First-principles data

- CuZnO2 (P3m1): DFT-PBE density 5.571 g/cm³, mean distance to the nearest neighbour 1.974 Å, lattice constant a 3.229 Å, lattice constant c 15.94 Å, mean distance from the Cu site to its 4 nearest neighbours 1.977 Å
- Ta2S5 (tantalum sulfide) (#65): DFT-PBE density 5.010 g/cm³, mean distance to the nearest neighbour 2.393 Å, lattice constant a 4.907 Å, lattice constant b 14.81 Å, lattice constant c 4.763 Å, mean distance from the S site to its first shell of neighbours 2.429 Å
- YAl2BN4 (Pm): DFT-PBE density 3.531 g/cm³, mean distance to the nearest neighbour 1.717 Å, lattice constant a 5.479 Å, lattice constant b 3.377 Å, lattice constant c 5.641 Å, β of the conventional cell 109.1 °
- Al3 As2 P1 (#156): DFT-PBE density 3.202 g/cm³, mean distance to the nearest neighbour 2.431 Å, lattice constant a 4.000 Å, lattice constant c 9.798 Å, mean distance from the Al site to its 4 nearest neighbours 2.450 Å